beta-NTa2 by Ziman's formula (on r²SCAN's electron-phonon coupling, with PBEsol's spin-orbit correction) => rise of the phonon-limited resistivity with temperature at 300 K in r2SCAN, with any correction for spin-orbit coupling 0.371 % per K
Hf3GaC2 [P63/mmc] by Ziman's formula (on r²SCAN's electron-phonon coupling, with PBEsol's spin-orbit correction) => rise of the phonon-limited resistivity with temperature at 300 K in r2SCAN, with any correction for spin-orbit coupling 0.372 % per K
Hf6O [R-3] by Ziman's formula (on r²SCAN's electron-phonon coupling, with PBEsol's spin-orbit correction) => rise of the phonon-limited resistivity with temperature at 300 K in r2SCAN, with any correction for spin-orbit coupling 0.351 % per K
orthorhombic SbSc5Se4 [Immm, orthorhombic] by Ziman's formula (on r²SCAN's electron-phonon coupling, with PBEsol's spin-orbit correction) => rise of the phonon-limited resistivity with temperature at 300 K in r2SCAN, with any correction for spin-orbit coupling 0.349 % per K
rhombohedral Re3Sc2Ti [R-3m, rhombohedral] by Ziman's formula (on r²SCAN's electron-phonon coupling, with PBEsol's spin-orbit correction) => rise of the phonon-limited resistivity with temperature at 300 K in r2SCAN, with any correction for spin-orbit coupling 0.369 % per K
monoclinic Rh3Sn4 [C2/m, monoclinic] by Ziman's formula (on r²SCAN's electron-phonon coupling, with PBEsol's spin-orbit correction) => rise of the phonon-limited resistivity with temperature at 300 K in r2SCAN, with any correction for spin-orbit coupling 0.346 % per K
orthorhombic AlHgSr [Pnma, orthorhombic], spin-orbit: if heavy by Ziman's formula (on r²SCAN's electron-phonon coupling, with PBEsol's spin-orbit correction) => rise of the phonon-limited resistivity with temperature at 300 K in r2SCAN, with any correction for spin-orbit coupling 0.352 % per K
hexagonal Hf6PtSb2 [P-62m, hexagonal] by Ziman's formula (on r²SCAN's electron-phonon coupling, with PBEsol's spin-orbit correction) => rise of the phonon-limited resistivity with temperature at 300 K in r2SCAN, with any correction for spin-orbit coupling 0.347 % per K